Simulation summary

Within HSE06-D3(BJ)//r2SCAN+rVV10, the ligand transfer F* + NbCl5 → Cl* + NbFCl4, which hands Cl to a top Si atom (originally bonded to 3 O and 1 F) on alpha-cristobalite SiO<sub>2</sub> (101) surface bearing 4.9 F per square nanometre (1.63 nm² slab cell) (remark: not checked against measurements) is found to have an initial-state adsorption energy E<sub>ads</sub> (negative values indicate binding) of -0.51 eV, an energy change of reaction, separated reactants to products after desorption of 0.28 eV, a ΔE<sub>rxn</sub> (separated reactants → adsorbed products, before desorption) of -0.24 eV and a desorption energy (E<sub>des</sub>) of the gas-phase product of 0.51 eV.

Within r2SCAN+rVV10, the reaction SnCl2(g) → SnCl2* (addition to dangling bonds; the Sn atom bridges the two sites) at two bonded surface atoms (bare Si and bare Si) on otherwise hydrogen-terminated Si(110) surface (in-plane supercell area 1.25 nm²) (remark: not checked against measurements; one of the step's bonds has already formed) is found to have a binding energy before reaction (negative if bound) of -1.08 eV.

The reaction SbH3(g) → SbH2* + H* (dissociative adsorption) at the two atoms of one dimer (bare Ge and bare Ge) on otherwise H-terminated Ge(001)-(2×1) (in-plane supercell area 2.56 nm²) was studied in HSE06-D3(BJ)//r2SCAN+rVV10 (remark: not checked against measurements), where its binding energy before reaction (negative if bound) equals -0.95 eV and its reaction energy ΔE, separated reactants → product equals -2.26 eV.

Within rev-vdW-DF2//r2SCAN+rVV10, the reaction SnCl2(g) → SnCl2* (addition to dangling bonds; the Sn atom bridges the two sites) at neighbouring atoms of two dimers in one row (bare Ge and bare Ge) on bare Si(001)-2×1 surface (in-plane supercell area 2.36 nm²) (remark: not checked against measurements; one of the step's bonds has already formed) is found to have a binding energy before reaction (negative if bound) of -2.12 eV.